Compound	Symmetry	Theory	Result
As2MnO6	P-31m, No. 162	r²SCAN+U	effective mass of electrons in the (001) plane 0.34 m₀; electron effective mass along the c axis 0.47 m₀
BrFHg2	Cm, No. 8	r²SCAN+rVV10	electron mass in a direction 4° away from the perpendicular to the b–c plane 0.35 m₀; electron effective mass along [010] 0.86 m₀; effective mass of electrons at an angle of 4° to the crystallographic c axis 0.87 m₀
CsO7P2Ru	C2, No. 5	r²SCAN	electron mass in a direction 7° away from the perpendicular to the b–c plane 12 m₀; electron effective mass along [010] 32 m₀
FeO3Rb3	C2/m, No. 12	r²SCAN+U	effective electron mass at 4° to the [101] direction 0.60 m₀; effective electron mass at 2° to the [10−1] direction 0.69 m₀; electron effective mass along [010] 0.71 m₀
CN2Zn	R-3m, No. 166	r²SCAN	effective mass of electrons in the (001) plane 0.78 m₀; electron effective mass along the c axis 0.53 m₀
C16H10F10KNO	P-1, No. 2	r²SCAN+rVV10	effective electron mass at 21° to the [1−1−1] direction 0.74 m₀; effective electron mass at 19° to the [111] direction 0.88 m₀; effective electron mass at 4° to the [01−1] direction 1.2 m₀
Cs2O12RuTe3	R-3m, No. 166	r²SCAN	effective mass of electrons in the (001) plane 3.1 m₀; electron effective mass along the c axis 23 m₀
MgNiO6Y2	P21/c, No. 14	r²SCAN+U	electron effective mass along [010] 2.4 m₀; conduction-band effective mass at 10° from the a axis 4.0 m₀; effective mass of electrons at an angle of 10° to the normal of the ab plane 4.8 m₀